First-principles data

compound; symmetry; case; functional; result
Mg2YAu; F-43m; Sc substituting for Y, 1 in 8; optPBE-vdW; ΔE_sub 0.14 eV
AlGa₂As₃; P3m1; neutral Ga monovacancy (site 1 of 4), supercell size: 36 atoms; r²SCAN; "average outward relaxation of the first-neighbor shell around the defect -0.180 Å; displacement d_max of the most displaced host atom 0.209 Å"
Sn₂Li₆SiF₁₈; P3; -; PBEsol; electron effective mass m* 0.97 mₑ
Sr2MnTe2F2; P-4m2; neutral Sr vacancy, 28-atom cell; PBEsol+DMFT; "largest long-lived d-shell local moment in the paramagnetic state 4.729 Bohr magnetons; largest unscreened (instantaneous) d-shell local moment 4.762 Bohr magnetons"